Calculated properties

Within PBE+D3(BJ), Sb2S2Te (space group I4/mmm) (at 3 GPa) (remark: doubtful) is found to have a density of states within about 0.2 eV of the Fermi level of 0.113 states/eV per atom.

Within PBEsol, trigonal SnCdAu$_{3}$ (space group No. 156) is found to have a density of states within about 0.2 eV of the Fermi level of 0.287 states/eV per atom.

Within PBEsol, orthorhombic TaGeSi (space group No. 43) (+0.5% uniaxial strain along [100]) is found to have a density of states within about 0.2 eV of the Fermi level of 0.346 states/eV per atom, an energy relative to the unstrained cell of 0.390 meV/atom and a uniaxial stress, positive in tension of 1.605 GPa.

VCo3 (space group I4/mmm) was studied in LDA, where its density of states within about 0.2 eV of the Fermi level equals 1.323 states/eV per atom, its mean Fermi velocity equals 2.073 10⁵ m/s, its spin polarisation near the Fermi level equals 4.33 % and its largest spin moment on one atom equals 0.586 μB.

LaMnFeGe2 (space group I-4m2) (+4.5% uniaxial strain along [110]) was studied in PBEsol, where its density of states within about 0.2 eV of the Fermi level equals 1.173 states/eV per atom, its spin polarisation near the Fermi level equals -20.05 % and its largest spin moment on one atom equals 2.807 μB.

Within r2SCAN, monoclinic Ni$_{6}$FeOs (space group No. 12) (+3% biaxial strain in the (001) plane) is found to have a density of states within about 0.2 eV of the Fermi level of 1.115 states/eV per atom, a spin polarisation near the Fermi level of -37.23 % and a largest spin moment on one atom of 3.288 μB.

tetragonal GaCa$_{2}$LiO$_{4}$ (space group No. 123) was studied in PW91, where its density of states within about 0.2 eV of the Fermi level equals 0.207 states/eV per atom.

Within PBEsol, tetragonal SnPdAg (space group No. 139) is found to have a density of states within about 0.2 eV of the Fermi level of 0.336 states/eV per atom, a shear modulus (Hill average) of 33.28 GPa, a Young's modulus (Hill average) of 91.43 GPa, an elastic constant C11 of 148.3 GPa, an elastic constant C12 of 120.7 GPa and an elastic constant C13 of 99.26 GPa.

Within optB88-vdW, Bi2Pd (space group I4/mmm) is found to have a density of states within about 0.2 eV of the Fermi level of 0.425 states/eV per atom and a mean Fermi velocity of 8.448 10⁵ m/s.

cubic Si$_{7}$C (space group No. 215) (-1.6% biaxial strain in the (111) plane) was studied in optB88-vdW, where its density of states within about 0.2 eV of the Fermi level equals 0.044 states/eV per atom.

tetragonal Al$_{2}$CuIr (space group No. 123) (-3% biaxial strain in the (100) plane) was studied in PBEsol, where its density of states within about 0.2 eV of the Fermi level equals 0.339 states/eV per atom.

hexagonal Au$_{2}$Th (space group No. 191) (at 4.5 GPa) was studied in r2SCAN+SOC, where its density of states within about 0.2 eV of the Fermi level equals 0.524 states/eV per atom and its mean Fermi velocity equals 5.136 10⁵ m/s.

ScBSb2 (space group Pmma) (on the lattice of AlBSb2) was studied in rev-vdW-DF2, where its density of states within about 0.2 eV of the Fermi level equals 0.501 states/eV per atom.

Within PBEsol, monoclinic W$_{4}$Ta (space group No. 12) (-1.2% biaxial strain in the (001) plane) is found to have a density of states within about 0.2 eV of the Fermi level of 0.379 states/eV per atom, an energy relative to the unstrained cell of 7.749 meV/atom and a mean in-plane stress, positive in tension of -6.421 GPa.

Within PBE, orthorhombic W$_{2}$Ta (space group No. 69) is found to have a density of states within about 0.2 eV of the Fermi level of 0.457 states/eV per atom, a mean Fermi velocity of 7.441 10⁵ m/s, a shear modulus (Hill average) of 109.8 GPa, a Young's modulus (Hill average) of 289.5 GPa, a Poisson's ratio (Hill average) of 0.319 and a longitudinal speed of sound in a polycrystal of 4.766 km/s.

Within rev-vdW-DF2, HgGaSSe (space group R3m) (on the lattice of InGaSSe) is found to have a density of states within about 0.2 eV of the Fermi level of 0.618 states/eV per atom.

Within PBEsol, rock salt LaS (space group No. 225) is found to have a density of states within about 0.2 eV of the Fermi level of 0.542 states/eV per atom and a mean Fermi velocity of 7.302 10⁵ m/s.

Within r2SCAN, trigonal TaTiN$_{2}$ (space group No. 164) is found to have a density of states within about 0.2 eV of the Fermi level of 0.556 states/eV per atom and a mean Fermi velocity of 3.456 10⁵ m/s.

tetragonal AlTiBi$_{2}$O$_{6}$ (space group No. 87) was studied in LDA (remark: doubtful), where its density of states within about 0.2 eV of the Fermi level equals 0.333 states/eV per atom.

Within WC, monoclinic CoMn$_{3}$B$_{4}$ (space group No. 6) is found to have a density of states within about 0.2 eV of the Fermi level of 0.484 states/eV per atom, a spin polarisation near the Fermi level of -29.71 % and a largest spin moment on one atom of 1.911 μB.

Within PBE, Cu3Te2 (space group P4mm) is found to have a density of states within about 0.2 eV of the Fermi level of 0.385 states/eV per atom.

tetragonal TaTiCa$_{2}$O$_{6}$ (space group No. 123) (at 12 GPa) was studied in LAK, where its density of states within about 0.2 eV of the Fermi level equals 0.191 states/eV per atom.

Within LDA, CdSnSe2 (space group P-6m2) (at 1.5 GPa) is found to have a density of states within about 0.2 eV of the Fermi level of 0.288 states/eV per atom.

Within r2SCAN, orthorhombic ordered Hf$_{0.75}$Zr$_{0.25}$N (space group No. 44) (-2% uniaxial strain along [010]) is found to have a density of states within about 0.2 eV of the Fermi level of 0.212 states/eV per atom, an energy relative to the unstrained cell of 8.227 meV/atom and a uniaxial stress, positive in tension of -11.28 GPa.